Computed values

harmonic transition-state theory on optB88-vdW//rev-vdW-DF2 run on elementary step AlH2* + CuCl* → AlH2Cl* + Cu* on Al-terminated θ-CuAl2(001) (remark: the same calculation in rev-vdW-DF2 missed its lab check on barriers; the saddle is only one stage's, and another may be higher; a lower minimum lies just before the saddle; DFT didn't follow the whole path) finished: log10 of the forward rate constant in s⁻¹ at 200 °C, per site at unit coverages = 9.0, log10 of the forward rate constant in s⁻¹ at 300 °C, per site at unit coverages = 9.6, log10 of the forward rate constant in s⁻¹ at 400 °C, per site at unit coverages = 10.1
harmonic transition-state theory on RPBE//rev-vdW-DF2 run on surface reaction SiH3N(CH3)2(ad) → N(CH3)2(ad) + SiH3(ad) on Si-terminated TiSi2(021) (C49 phase, axis order a < c < b) (remark: the surface itself rearranges; the barrier may be too low, as DFT didn't follow the whole path) finished: log10 of the rate constant of the forward reaction in s⁻¹ at 200 °C = 7.6, log10 of the rate constant of the forward reaction in s⁻¹ at 300 °C = 8.6, log10 of the rate constant of the forward reaction in s⁻¹ at 400 °C = 9.4, base-10 logarithm of the per-site reverse rate constant in s⁻¹ at 300 °C and unit coverages = 2.5, log10 of the reactive uptake coefficient per gas-surface collision at T = 300 °C = -10.7
harmonic transition-state theory on optB88-vdW//rev-vdW-DF2 run on Al(C2H5)2(CH3)* dissociation to Al(C2H5)2* + CH3* on Al3Ti(110)-Al (remark: the same calculation in rev-vdW-DF2 missed its lab check on barriers) finished: log10 of the rate constant of the forward reaction in s⁻¹ at 200 °C = 12.4, log10 of the rate constant of the forward reaction in s⁻¹ at 300 °C = 12.4, log10 of the rate constant of the forward reaction in s⁻¹ at 400 °C = 12.4, base-10 logarithm of the per-site reverse rate constant in s⁻¹ at 300 °C and unit coverages = 9.4, log10 of the reactive uptake coefficient per gas-surface collision at T = 300 °C = 0.0
harmonic transition-state theory on r2SCAN+rVV10//rev-vdW-DF2 run on dissociation of adsorbed CH3NC(CH3)NCH into adsorbed CH3NC(CH3)NC and H on Ru(0001) (remark: the same calculation in rev-vdW-DF2 missed its lab check on barriers) finished: log10 of the rate constant of the forward reaction in s⁻¹ at 200 °C = 8.7, log10 of the rate constant of the forward reaction in s⁻¹ at 300 °C = 9.5, log10 of the rate constant of the forward reaction in s⁻¹ at 400 °C = 10.0, base-10 logarithm of the per-site reverse rate constant in s⁻¹ at 300 °C and unit coverages = 7.0
harmonic transition-state theory on rev-vdW-DF2 run on Mo(PF3)2* dissociation to Mo(PF3)* + PF3* on Mo3Si(110)-Si (remark: this method missed its lab check on barriers) finished: log10 of the rate constant of the forward reaction in s⁻¹ at 200 °C = 2.0, log10 of the rate constant of the forward reaction in s⁻¹ at 300 °C = 4.1, log10 of the rate constant of the forward reaction in s⁻¹ at 400 °C = 5.6, base-10 logarithm of the per-site reverse rate constant in s⁻¹ at 300 °C and unit coverages = 4.3
harmonic transition-state theory on RPBE//rev-vdW-DF2 run on elementary step *CoCl2 + *BH2 → *CoCl + *BH2Cl on the Co(0001) surface (remark: the saddle is only one stage's, and another may be higher; DFT didn't follow the whole path) finished: log10 of the forward rate constant in s⁻¹ at 200 °C, per site at unit coverages = 6.5, log10 of the forward rate constant in s⁻¹ at 300 °C, per site at unit coverages = 7.5, log10 of the forward rate constant in s⁻¹ at 400 °C, per site at unit coverages = 8.2, base-10 logarithm of the per-site reverse rate constant in s⁻¹ at 300 °C and unit coverages = 8.4
harmonic transition-state theory on optB88-vdW//rev-vdW-DF2 run on PtSi(011) surface step from Pt(CH3)2* + H* to Pt(CH3)* + CH4* (terminating layer Si, crystal axes b < a < c) (remark: the same calculation in rev-vdW-DF2 missed its lab check on barriers; a pose with a barely broken bond is lower; a much lower path may exist) finished: log10 of the forward rate constant in s⁻¹ at 200 °C, per site at unit coverages = -0.8, log10 of the forward rate constant in s⁻¹ at 300 °C, per site at unit coverages = 1.6, log10 of the forward rate constant in s⁻¹ at 400 °C, per site at unit coverages = 3.4
harmonic transition-state theory on rev-vdW-DF2 run on conversion of adsorbed Ti(NH)I3 to adsorbed Ti(HI)NI2 on the N/Ti-terminated TiN(100) surface (remark: this method missed its lab check on barriers) finished: log10 of the rate constant of the forward reaction in s⁻¹ at 200 °C = -12.1, log10 of the rate constant of the forward reaction in s⁻¹ at 300 °C = -7.7, log10 of the rate constant of the forward reaction in s⁻¹ at 400 °C = -4.5
harmonic transition-state theory on r2SCAN+rVV10//rev-vdW-DF2 run on reaction of surface-bound MoOCl4 with one hydrogen adatom that leaves MoOCl3 and HCl adsorbed on the Mo/N-terminated (001) face of beta-phase Mo2N (remark: the same calculation in rev-vdW-DF2 missed its lab check on barriers; probably too high; only an estimate, as no saddle converged) finished: log10 of the forward rate constant in s⁻¹ at 200 °C, per site at unit coverages = 0.6, log10 of the forward rate constant in s⁻¹ at 300 °C, per site at unit coverages = 3.1, log10 of the forward rate constant in s⁻¹ at 400 °C, per site at unit coverages = 4.9, base-10 logarithm of the per-site reverse rate constant in s⁻¹ at 300 °C and unit coverages = 11.7
harmonic transition-state theory on r2SCAN+rVV10//rev-vdW-DF2 run on the reaction O2* → 2 O* on Ir(111) precovered with 2.9 CH2CHCH2 per nm², 1.03 nm² cell (remark: the same calculation in rev-vdW-DF2 missed its lab check on clean surfaces' barriers) finished: log10 of the rate constant of the forward reaction in s⁻¹ at 200 °C = 11.5, log10 of the rate constant of the forward reaction in s⁻¹ at 300 °C = 11.8, log10 of the rate constant of the forward reaction in s⁻¹ at 400 °C = 12.0, base-10 logarithm of the per-site reverse rate constant in s⁻¹ at 300 °C and unit coverages = -10.1
harmonic transition-state theory on RPBE//rev-vdW-DF2 run on CHCCHCHCHO* + O* → CHCCHCHCO* + OH* step on the (110) surface of Mo finished: log10 of the forward rate constant in s⁻¹ at 200 °C, per site at unit coverages = -1.2, log10 of the forward rate constant in s⁻¹ at 300 °C, per site at unit coverages = 1.3, log10 of the forward rate constant in s⁻¹ at 400 °C, per site at unit coverages = 3.1, base-10 logarithm of the per-site reverse rate constant in s⁻¹ at 300 °C and unit coverages = 5.6
harmonic transition-state theory on r2SCAN+rVV10//rev-vdW-DF2 run on surface reaction CpAl(N(CH3)2)2(ads) → Al(N(CH3)2)2(ads) + Cp(ads) on Al/Co-terminated CoAl(110) (remark: the same calculation in rev-vdW-DF2 missed its lab check on barriers; the program warned about an electronic state; the energy of spin polarization is rev-vdW-DF2's; the slab's lower magnetic state isn't used) finished: log10 of the rate constant of the forward reaction in s⁻¹ at 200 °C = 7.8, log10 of the rate constant of the forward reaction in s⁻¹ at 300 °C = 8.8, log10 of the rate constant of the forward reaction in s⁻¹ at 400 °C = 9.6